Compound, Space group, Case, Functional, Remark, Result, lab value
RuNiAl2, No. 123, "+1.6% biaxial strain in the (001) plane, other dimensions held", PBEsol, -, frequency of the lowest Γ-point optical mode (negative values denote imaginary frequencies) 156.8 cm^-1, -
magnesium oxide, No. 186, -, PBE, -, frequency of the lowest Γ-point optical mode (negative values denote imaginary frequencies) 114.9 cm^-1; mean high-frequency relative permittivity 3.008, "MgO (rocksalt, Fm-3m): electronic permittivity = 2.94"
LaScAl2O6, No. 44, at 1.5 GPa, PBEsol, -, frequency of the lowest Γ-point optical mode (negative values denote imaginary frequencies) -125.5 cm^-1; mean high-frequency relative permittivity 4.624; zero-frequency electronic refractive index (directional average) 2.150, -
FeSi-type cobalt monosilicide, -, -, RPBE, -, frequency of the lowest Γ-point optical mode (negative values denote imaginary frequencies) 191.9 cm^-1, -
lanthanum scandate, No. 156, -, SevenNet-0+D3(BJ) (machine-learned potential), -, frequency of the lowest Γ-point optical mode (negative values denote imaginary frequencies) 123.0 cm^-1, -
Cd5Pb3Te8, No. 8, -, PET-MAD-S 1.6 (machine-learned potential), -, frequency of the lowest Γ-point optical mode (negative values denote imaginary frequencies) 13.88 cm^-1, -
SnSi4Ge5, No. 82, -, PET-OMat-S (machine-learned potential), -, frequency of the lowest Γ-point optical mode (negative values denote imaginary frequencies) 92.63 cm^-1, -
FePt2Pd, No. 123, -, r2SCAN, not the ground state, frequency of the lowest Γ-point optical mode (negative values denote imaginary frequencies) 103.0 cm^-1, -